At the HSE06 level, a Lu–F defect pair (Lu(Hf)–F(O)) in monoclinic HfO2 (P2_1/c, #14) (charge +1, spin 1/2, on the O site with 3 Hf at a mean 2.08 Å, about C1 symmetry, nucleus: Hf with 7 O at 2.04 to 2.24 Å, 2.15 Å from the atom with the most spin) (remark: the isotropic part lacks core polarization) shows a principal ¹⁷⁷Hf hyperfine value (smallest in size) of -15.8 MHz, a principal ¹⁷⁷Hf hyperfine value (middle in size) of -16.6 MHz and a principal ¹⁷⁷Hf hyperfine value (largest in size) of -18.4 MHz.